Computed values

Crystal	Space group	System	Theory	Result
SiPN3	P21	gap: HSE06, wavelength: 589, thickness: 500	r2SCAN with independent particles and HSE06's gap	polarization-dependent absorption edge shift 0.39 eV; absorption coefficient at 589 nm 0.00 per μm; maximum theoretical power conversion efficiency (PCE) of a solar absorber layer 500 nm thick 0.0 %; ε<sub>∞</sub> (IPA) 3.77; constringence 48.1
orthorhombic copper antimony disulphide	#62	-	r2SCAN with independent particles and HSE06's gap	polarization-dependent absorption edge shift 0.09 eV; ε<sub>∞</sub> (IPA) 11.16; maximum theoretical power conversion efficiency (PCE) of a solar absorber layer 500 nm thick 20.5 %; absorption coefficient at 589 nm 3.98 per μm
arsenopyrite-type AsRuS	-	-	r2SCAN with independent particles and HSE06's gap	polarization-dependent absorption edge shift 0.13 eV; ε<sub>∞</sub> (IPA) 14.87; maximum theoretical power conversion efficiency (PCE) of a solar absorber layer 500 nm thick 15.6 %; absorption coefficient at 589 nm 5.76 per μm
CuPt-ordered AlAs<sub>2</sub>Ga	#160	-	r2SCAN with independent particles and HSE06's gap	polarization-dependent absorption edge shift 0.07 eV; ε<sub>∞</sub> (IPA) 9.24